Calculated properties

* chlorine incorporated in place of oxygen in an amorphous Ga-Zn-O network (Ga-to-Zn ratio of 5 to 1), O site, first shell in the undefected cell: 2 Ga at 1.90, 1.92 Å + 2 Zn at 2.01, 2.12 Å: HISS (remark: a learned potential made the glass; not checked against measurements; one site in one model) E_c − ε(+1/−1) 0.26 eV
* α-cristobalite SiO2(101) with 4.9 single silanols per nm², reaction O-SiHCl2* + H → O-SiCl2* + H2 (hydrogen abstraction by a radical; following O-H* + SiHCl3 → O-SiHCl2* + HCl; the grafted Si is bonded to one O of the surface), 1.63 nm² cell: r2SCAN+rVV10 zero-point energy correction to the activation barrier from the adsorbed state -0.03 eV, zero-point energy correction to the transition-state energy relative to the separated reactants -0.02 eV, zero-point energy correction to the reaction energy (separated reactants to separated products) 0.02 eV
* clean Al(100) surface after uptake of 6.3 H atoms/nm², in-plane supercell area: 1.27 nm2: r2SCAN+rVV10 no. of broken back bonds (whole cell) 0.0
* monoclinic Ga1 In1 O4 Zn1 in P2/m, Li–N defect pair (Li_Zn–N_O), ordered-cation model, ground-state structure for each q: DFT-r2SCAN (remark: the supercell may bias an open shell's anisotropy; not checked against measurements) strain derivative of the defect formation energy, dE_f/dε, for biaxial tension in the (001) plane, q = +3, E_F at the VBM -5 meV/%, strain derivative of the defect formation energy under uniaxial tension along [100], charge state +3, Fermi level at the VBM -49 meV/%
* BBr₃ adsorbed on the Mo(110) surface: detailed balance with unit sticking on optB88-vdW//rev-vdW-DF2 (remark: the same calculation in rev-vdW-DF2 missed its lab check on binding energies; some starts fell apart, so it may be short-lived) log10(k_d/s⁻¹) for desorption at 200 °C 7.8, log10(k_d/s⁻¹) for desorption at 300 °C 9.2, log10(k_d/s⁻¹) for desorption at 400 °C 10.2
* amorphous ternary oxide containing gallium and zinc in a mole ratio of 1 to 1, O atom (bonded to 3 Ga at 1.86 to 1.93 Å), quenched sample no. 2, free of defects: LAK on r2SCAN geometries (remark: such values missed their lab check; a learned potential made the glass) ¹⁷O C_Q 5.03 MHz
* diamond cubic Si, single vacancy, net magnetization 0 μB (q = +2), 1 μB (q = +1): DFT-HSE06 (remark: may be wrong, to judge by measurements) ΔQ (+2/+1) 1.92 amu^½ Å, largest atomic displacement between the +2 and +1 charge states 0.16 Å
* wurtzite ZnO doped with 16.7% Cd on the cation sites, stress-free, Zn₄₀Cd₈O₄₈ SQS supercell, one configuration: DFT-HSE06 (remark: the same calculation in r2SCAN+rVV10 missed its lab check) high-frequency dielectric constant perpendicular to the c axis 3.89, optical dielectric constant along the c-axis 3.94
* wurtzite AlN with Zn on 25% of the cation sites and Ti on 25% of the cation sites, stress-free, one quasi-random Al24Zn12Ti12N48 cell: r2SCAN+rVV10 mean Born effective charge of N, ⊥ c -2.74 e, mean Z*_33 of N (3 ∥ c) -2.90 e
* N in place of one W atom 4.6 Å below the W(100) surface, N relaxes off the site: BEEF-vdW on rescaled rev-vdW-DF2 geometries (remark: the same calculation in rev-vdW-DF2 missed its lab check on pure metals) E_form(N_W) with respect to NH₃(g) − 3/2 H₂(g) and solid W 3.23 eV
* amorphous ternary oxide containing indium and gallium in a mole ratio of 1 to 1, O atom (bonded to 1 In and 2 Ga; 3.30 Å from the defect) at an O vacancy (charge +2; the missing O was bonded to 4 In; nearest metals In at 2.1 Å, In at 2.2 Å, In at 2.5 Å, In at 2.7 Å and Ga at 3.7 Å): HSE06 on r2SCAN geometries (remark: such values missed their lab check; a learned potential made the glass) ¹⁷O C_Q 6.57 MHz
* β-Si₃N₄, Cr-for-Si substitution, net magnetization 3 μB (q = -1), 4 μB (q = -2): DFT-HSE06 (remark: such values missed their lab check) full width at half maximum of the emission band at 0 K for electron capture at charge -1 0.56 eV, PL band width W(0 K) for hole capture by the -2 state 0.57 eV
* amorphous TiO₂ with 4.1 OH per 100 Å² of surface, reaction O-H* + Ru(EtCp)2 → O-Ru(EtCp)* + EtCpH (Ru(EtCp)2 = bis(ethylcyclopentadienyl)ruthenium) at a full inhibitor layer of trimethoxy(propyl)silane (bound by Si(nPr)(OMe)3 + H* → SiC5H13O2* + CH4O; 2.0 per nm²), less one molecule per cell,, 1.46 nm² supercell, gas pressure 10 Pa: transition-state theory on optB88-vdW//r2SCAN+rVV10 (remark: not checked against measurements; one patch of a glass that a learned potential made; the product can fall back, so it assumes a further step that takes 1 s; with estimated vibrations) log10 of the net rate per site in s⁻¹ at 150 °C, ignoring competing reactions -8.8, log10 of the net rate per site in s⁻¹ at 250 °C, ignoring competing reactions -9.5, log10 of the net rate per site in s⁻¹ at 350 °C, ignoring competing reactions -7.6
* a-In–Ga–Zn–O with cation ratio In:Ga:Zn = 2:3:1, In atom (neighbours O at 2.08, 2.09, 2.10 and 2.18 Å; nearest metal Ga at 2.96 Å; 1.67 Å from the defect) with the most spin in its sphere at an O vacancy holding one H (charge 0; as H on metal; the missing O was bonded to 2 In and 2 Ga; nearest metals In at 1.7 Å, Zn at 1.8 Å, Ga at 2.2 Å, Ga at 3.2 Å and Ga at 3.6 Å): HSE06 on r2SCAN geometries (remark: a learned potential made the glass; it may ionize in a larger cell; this form is never the stable one in HSE06) s-like net spin within the atom's PAW radius 0.066 electrons, n_p↑ − n_p↓ within the atomic PAW sphere 0.061 electrons, n_d↑ − n_d↓ in the atom's PAW sphere 0.020 electrons
* gaseous Ge(GeH3)Cl3⁻, doublet, anion of: trichloro(germyl)germane: ωB97X-D3(BJ) Hirshfeld atomic charge of central Ge 0.14 e, Hirshfeld charge on the germyl ligand -0.15 e, lowest Hirshfeld partial charge on any Cl atom -0.36 e, highest net charge on an individual chlorine atom from Hirshfeld population analysis -0.26 e, Hirshfeld spin population on the central Ge atom 0.46, Hirshfeld spin population on the germyl ligand 0.10
* monoclinic (P21/c) HfO2 with Te on 12.5% of the cation sites, stress-free, one quasi-random Hf28Te4O64 cell: r2SCAN+rVV10 effective coordination of Te atoms 4.3, mean bond length around Te 2.046 Å, effective coordination of Hf atoms 6.8, mean bond length around Hf 2.131 Å, effective coordination of O atoms 3.3, mean bond length around O 2.126 Å
* zinc blende Al0.67Sc0.33N with Y on 4.17% of the cation sites, stress-free, one quasi-random Al30Sc16Y2N48 cell: r2SCAN+rVV10 cell volume per cation 23.81 Å^3
* Σ11 (332)[1-10] symmetric tilt grain boundary in CsCl-type IrAl: r2SCAN + Landauer transport (remark: this method missed its lab check on pure metals' clean boundaries; may not be converged) specific resistance 13.0 fΩ m², mean reflection coefficient for electrons 80.1 %, areal Landauer conductance 0.06162 ×10¹⁵ S/m²
* gaseous Ru(NMe2)3⁺, singlet, cation of: tris(dimethylamido)ruthenium: ωB97X-D3(BJ) shortest Ru–N bond length (central atom to ligand) 1.813 Å, center-to-ligand d_max(Ru–N) 1.826 Å, N-Ru-N bond angle (min.) 112 degrees, ∠(N–Ru–N)_max 113 degrees
* amorphous Al2O3 with 7.2 F per nm², reaction Al(HCOO)2* + F* → Al vacancy + AlF(HCOO)2(g) at a top Al atom (originally bonded to 2 O and 2 F), 1.11 nm² cell: r2SCAN+rVV10 (remark: not checked against measurements; a state may be metastable; one patch of a glass that a learned potential made; the surface is metastable, as it has a lower form) energy change on desorption of the etch product 3.27 eV
* gas-phase reaction GeH3(SiMe3) → GeH2 + SiHMe3: CCSD(T)//PBE0-D3(BJ) (remark: not checked against measurements) 298 K reaction enthalpy 162.9 kJ mol⁻¹
* SiBr₂Cl(a) → SiBrCl(a) + Br(a) on the Si-terminated (111) face of TiSi₂, Strukturbericht C54: harmonic transition-state theory on optB88-vdW//rev-vdW-DF2 (remark: the same calculation in rev-vdW-DF2 missed its lab check on barriers) log10 of the forward rate constant in s⁻¹ at 200 °C 11.1, log10 of the forward rate constant in s⁻¹ at 300 °C 11.4, log10 of the forward rate constant in s⁻¹ at 400 °C 11.5, base-10 logarithm of the per-site reverse rate constant in s⁻¹ at 300 °C and unit coverages 11.0
* gas-phase DI channel e⁻ + GeH₂F₂ → 2e⁻ + GeHF₂⁺ + H: r2SCAN-D4//ωB97X-D3(BJ) (remark: not checked against measurements) thermochemical onset at 0 K 12.48 eV
* a-In–Ga–Zn–O with cation ratio In:Ga:Zn = 1:2:1, O atom (bonded to 1 In and 3 Zn; 2.48 Å from the defect) at an O vacancy holding one H (charge -1; as H on metal; the missing O was bonded to 1 In, 1 Ga and 1 Zn; nearest metals Ga at 1.7 Å, In at 2.1 Å, Zn at 2.5 Å, Ga at 2.9 Å and Ga at 3.1 Å): DFT-r2SCAN (remark: such values missed their lab check; a learned potential made the glass; it may ionize in a larger cell; metals trap two of the electrons, and in HSE06 such forms are almost never as stable as charge +1) ¹⁷O C_Q 2.12 MHz, EFG tensor asymmetry 0.72